Simulation summary

MgTaRh₂ (#139)
functional: DFT (PBEsol)
bulk modulus: 206 GPa

CaAuF₅ (#2)
functional: SevenNet-l3i5 (machine-learned potential)
bulk modulus: 18 GPa

Ga₂Si₂S₃O₃ (#1)
functional: DFT (PBEsol)
bulk modulus: 53 GPa

BaSrAuBi (#216)
functional: r2SCAN meta-GGA
bulk modulus: 35 GPa